DFT results

1. Mo8Co (space group I4/mmm): PET-OMat-S (machine-learned potential) shear modulus (Hill average) 80.24 GPa, Young's modulus (Hill average) 215.7 GPa, elastic constant C11 338.4 GPa, elastic constant C12 168.5 GPa, elastic constant C13 173.1 GPa, elastic constant C33 373.7 GPa
2. IrAsTe (space group Pmn21): DFT (PBEsol) shear modulus (Hill average) 82.59 GPa, Young's modulus (Hill average) 209.0 GPa, Poisson's ratio (Hill average) 0.265, longitudinal speed of sound in a polycrystal 4.907 km/s, transverse speed of sound in a polycrystal 2.774 km/s, elastic Debye temperature 336.4 K
3. Li4Ta3NbO12 (space group Im-3m): SevenNet-0 (machine-learned potential) shear modulus (Hill average) 89.18 GPa, Young's modulus (Hill average) 232.2 GPa, elastic constant C11 418.0 GPa, elastic constant C12 83.68 GPa, elastic constant C44 56.93 GPa, Poisson's ratio (Hill average) 0.302
4. Co7Ir (space group P-6m2): MACE-MPA-0 (machine-learned potential) shear modulus (Hill average) 103.8 GPa, Young's modulus (Hill average) 268.1 GPa, elastic constant C11 371.0 GPa, elastic constant C12 156.0 GPa, elastic constant C13 116.4 GPa, elastic constant C33 403.9 GPa
5. Fe5NiPt6 (space group Immm): SevenNet-l3i5 (machine-learned potential) (remark: not the ground state) shear modulus (Hill average) 46.08 GPa, Young's modulus (Hill average) 129.0 GPa, Poisson's ratio (Hill average) 0.400, longitudinal speed of sound in a polycrystal 4.284 km/s, transverse speed of sound in a polycrystal 1.749 km/s, elastic Debye temperature 245.4 K
6. Sr2Fe3O5 (space group Cmmm): PET-OMat-S (machine-learned potential) shear modulus (Hill average) 41.44 GPa, Young's modulus (Hill average) 107.6 GPa, Poisson's ratio (Hill average) 0.298, longitudinal speed of sound in a polycrystal 5.447 km/s, transverse speed of sound in a polycrystal 2.923 km/s, elastic Debye temperature 398.8 K
7. Sb2S2Se (space group R-3m): DFT-LDA (remark: doubtful: it relaxed to a cell whose proportions differ from the given one's by over 8%) shear modulus (Hill average) 32.65 GPa, Young's modulus (Hill average) 80.94 GPa, elastic constant C11 107.6 GPa, elastic constant C12 32.41 GPa, elastic constant C13 34.07 GPa, elastic constant C33 63.66 GPa
8. KNbSe2 (space group P6_3/mmc): r2SCAN meta-GGA shear modulus (Hill average) 40.88 GPa, Young's modulus (Hill average) 101.0 GPa, elastic constant C11 117.4 GPa, elastic constant C12 41.10 GPa, elastic constant C13 30.22 GPa
9. Na2NbVS4 (space group P-6m2): r2SCAN meta-GGA shear modulus (Hill average) 55.20 GPa, Young's modulus (Hill average) 135.3 GPa, elastic constant C11 170.9 GPa, elastic constant C12 51.62 GPa, elastic constant C13 35.60 GPa
10. YbHg2P2 (space group P-3m1): r2SCAN meta-GGA shear modulus (Hill average) 25.61 GPa, Young's modulus (Hill average) 67.69 GPa, elastic constant C11 119.2 GPa, elastic constant C12 49.33 GPa, elastic constant C13 38.48 GPa, elastic constant C33 87.44 GPa
11. CaWS4 (space group P2/c): PET-MAD-S 1.6 (machine-learned potential) shear modulus (Hill average) 24.09 GPa, Young's modulus (Hill average) 62.61 GPa, Poisson's ratio (Hill average) 0.299, longitudinal speed of sound in a polycrystal 4.368 km/s, transverse speed of sound in a polycrystal 2.337 km/s, elastic Debye temperature 276.9 K
12. Ta3RhFe2Al3 (space group P-62m): DFT (PBEsol) shear modulus (Hill average) 77.66 GPa, Young's modulus (Hill average) 207.0 GPa, elastic constant C11 311.2 GPa, elastic constant C12 151.4 GPa, elastic constant C13 178.3 GPa, elastic constant C33 232.8 GPa
13. Sc3In2Al2N7 (space group R3m): PET-OMAD-S (machine-learned potential) shear modulus (Hill average) 129.3 GPa, Young's modulus (Hill average) 319.0 GPa, elastic constant C11 392.9 GPa, elastic constant C12 121.8 GPa, elastic constant C13 87.36 GPa, elastic constant C33 419.4 GPa
14. MgZnIn2 (space group R-3m): DFT (PBEsol) shear modulus (Hill average) 18.73 GPa, Young's modulus (Hill average) 49.89 GPa, elastic constant C11 64.23 GPa, elastic constant C12 36.14 GPa, elastic constant C13 39.97 GPa, elastic constant C33 92.03 GPa
15. Sc4PtNi2Sn (space group R-3m): MACE-MPA-0 (machine-learned potential) shear modulus (Hill average) 19.85 GPa, Young's modulus (Hill average) 55.58 GPa, elastic constant C11 132.8 GPa, elastic constant C12 87.78 GPa, elastic constant C13 65.98 GPa, elastic constant C33 129.9 GPa
16. InGa2BP4 (space group R3m): DFT (PBEsol) shear modulus (Hill average) 47.31 GPa, Young's modulus (Hill average) 120.2 GPa, elastic constant C11 143.6 GPa, elastic constant C12 55.48 GPa, elastic constant C13 46.94 GPa, elastic constant C33 206.9 GPa
17. Ru5NiSi6 (space group C2/m): MACE-MPA-0 (machine-learned potential) shear modulus (Hill average) 82.48 GPa, Young's modulus (Hill average) 224.9 GPa, Poisson's ratio (Hill average) 0.363, longitudinal speed of sound in a polycrystal 6.861 km/s, transverse speed of sound in a polycrystal 3.179 km/s, elastic Debye temperature 460.3 K
18. Li2HgSiSSe3 (space group Cm): MACE-MPA-0 (machine-learned potential) shear modulus (Hill average) 15.27 GPa, Young's modulus (Hill average) 39.51 GPa, Poisson's ratio (Hill average) 0.293, longitudinal speed of sound in a polycrystal 3.422 km/s, transverse speed of sound in a polycrystal 1.850 km/s, elastic Debye temperature 213.7 K
19. Li2CdTl (space group F-43m): PET-OMAD-S (machine-learned potential) shear modulus (Hill average) 16.32 GPa, Young's modulus (Hill average) 42.82 GPa, elastic constant C11 43.48 GPa, elastic constant C12 35.07 GPa, elastic constant C44 36.65 GPa, Poisson's ratio (Hill average) 0.312
20. Ca2CoPt3 (space group R-3m): MACE-MPA-0 (machine-learned potential) (remark: not the ground state) shear modulus (Hill average) 49.42 GPa, Young's modulus (Hill average) 128.7 GPa, elastic constant C11 183.0 GPa, elastic constant C12 72.50 GPa, elastic constant C13 68.62 GPa, elastic constant C33 187.3 GPa
21. YGaH6 (space group Fm-3m): AM05 shear modulus (Hill average) 20.07 GPa, Young's modulus (Hill average) 52.23 GPa, elastic constant C11 106.9 GPa, elastic constant C12 12.23 GPa, elastic constant C44 10.32 GPa
22. AuCu2InSn4 (space group P-3m1): MACE-MPA-0 (machine-learned potential) shear modulus (Hill average) 15.48 GPa, Young's modulus (Hill average) 42.57 GPa, elastic constant C11 79.96 GPa, elastic constant C12 51.12 GPa, elastic constant C13 46.84 GPa, elastic constant C33 65.75 GPa
23. InPbBi (space group Cm): PET-OMAD-S (machine-learned potential) shear modulus (Hill average) 16.40 GPa, Young's modulus (Hill average) 43.66 GPa, Poisson's ratio (Hill average) 0.331, longitudinal speed of sound in a polycrystal 2.570 km/s, transverse speed of sound in a polycrystal 1.291 km/s, elastic Debye temperature 138.9 K
24. InTe (space group Fm-3m), at 1.5 GPa: PET-MAD-S 1.6 (machine-learned potential) shear modulus (Hill average) 17.50 GPa, Young's modulus (Hill average) 46.36 GPa, elastic constant C11 85.71 GPa, elastic constant C12 23.21 GPa, elastic constant C44 11.62 GPa, Poisson's ratio (Hill average) 0.325
25. Rh6NiCu (space group C2/m): MACE-MPA-0 (machine-learned potential) shear modulus (Hill average) 108.8 GPa, Young's modulus (Hill average) 283.8 GPa, Poisson's ratio (Hill average) 0.305, longitudinal speed of sound in a polycrystal 5.848 km/s, transverse speed of sound in a polycrystal 3.100 km/s, elastic Debye temperature 432.5 K
26. WMo2CrC4 (space group Cm): MACE-MPA-0 (machine-learned potential) shear modulus (Hill average) 167.7 GPa, Young's modulus (Hill average) 436.2 GPa, highest zone-centre vibration of the computed cell 590.8 cm⁻¹, energy relative to the Amm2 order -5.467 meV/atom, Poisson's ratio (Hill average) 0.300, longitudinal speed of sound in a polycrystal 7.683 km/s
27. Hf6ZrTiN2 (space group P4/mmm): SevenNet-l3i5 (machine-learned potential) shear modulus (Hill average) 32.54 GPa, Young's modulus (Hill average) 89.67 GPa, elastic constant C11 182.5 GPa, elastic constant C12 91.28 GPa, elastic constant C13 93.01 GPa, elastic constant C33 184.0 GPa
28. Bi4As2Te3 (space group P-3m1): SevenNet-l3i5+D3(BJ) (machine-learned potential) shear modulus (Hill average) 19.05 GPa, Young's modulus (Hill average) 50.26 GPa, elastic constant C11 72.01 GPa, elastic constant C12 27.44 GPa, elastic constant C13 38.06 GPa, elastic constant C33 65.95 GPa
29. Eu2GeN2O2 (space group P-3m1): SevenNet-0 (machine-learned potential) shear modulus (Hill average) 13.03 GPa, Young's modulus (Hill average) 37.19 GPa, elastic constant C11 123.8 GPa, elastic constant C12 60.61 GPa, elastic constant C13 56.32 GPa, elastic constant C33 175.1 GPa
30. NbPt3 (space group Pm-3m), keeping the NbIr3 lattice: PET-OMat-S (machine-learned potential) shear modulus (Hill average) 94.82 GPa, Young's modulus (Hill average) 257.6 GPa, elastic constant C11 401.2 GPa, elastic constant C12 255.2 GPa, elastic constant C44 112.9 GPa, Poisson's ratio (Hill average) 0.359
31. ZrNb4 (space group C2/m): PET-OMAD-S (machine-learned potential) shear modulus (Hill average) 17.83 GPa, Young's modulus (Hill average) 51.13 GPa, Poisson's ratio (Hill average) 0.434, longitudinal speed of sound in a polycrystal 4.255 km/s, transverse speed of sound in a polycrystal 1.456 km/s, elastic Debye temperature 187.1 K
32. FeNi7B4 (space group Cmm2): PET-OMat-S (machine-learned potential) shear modulus (Hill average) 95.21 GPa, Young's modulus (Hill average) 253.3 GPa, Poisson's ratio (Hill average) 0.330, longitudinal speed of sound in a polycrystal 6.832 km/s, transverse speed of sound in a polycrystal 3.439 km/s, elastic Debye temperature 556.8 K